| crystal | space group | case | functional | result |
|---|---|---|---|---|
| WMo3N4 | P-3m1 | - | DFT-r2SCAN | lattice parameter along the a axis 2.842 Å; c-axis lattice parameter 11.45 Å; crystallographic density Dx 10.94 g cm⁻³; average nearest-neighbor distance 2.159 Å |
| tetragonal SnCdLi2Te4 | I-4, tetragonal | - | DFT-HSE06 | largest normal-mode wavenumber at the simulation cell's Brillouin-zone center 313.1 1/cm |
| Mg2Zn2S3Se | P3m1 | - | DFT-r2SCAN | crystallographic density Dx 3.357 g cm⁻³; average nearest-neighbor distance 2.390 Å; lattice parameter along the a axis 3.948 Å; c-axis lattice parameter 12.99 Å; mean bond length between the Mg site and its 4 nearest neighbours 2.474 Å |
| tetragonal Ga5FeLa | P4/mmm, tetragonal | lattice parameters set to ScFeGa5 values | DFT-r2SCAN | average nearest-neighbor distance 2.535 Å; mean bond length between the La site and its 12 nearest neighbours 2.916 Å |
| tetragonal TiTa2 | I4/mmm, tetragonal | - | DFT-r2SCAN | volume 17.8 A^3/atom |
| monoclinic Hg2Zn3CdS5Se | Cm, monoclinic | - | DFT-r2SCAN | volume 23.0 A^3/atom |
| tetragonal Ni2NbSi2 | I4/mmm, tetragonal | - | DFT-PBEsol | N(E) within ~0.2 eV of EF 0.600 states/eV per atom; Hill shear modulus 87.18 GPa; VRH-averaged elastic modulus E 229.6 GPa; second-order elastic constant C11 284.3 GPa; second-order elastic constant C12 165.1 GPa; second-order elastic constant C13 163.8 GPa |
| monoclinic AlCuCsF6 | C2, monoclinic | lattice parameters set to CsAgAlF6 values | v2-sregTM | highest spin magnetic moment among all atomic sites 0.754 Bohr magnetons |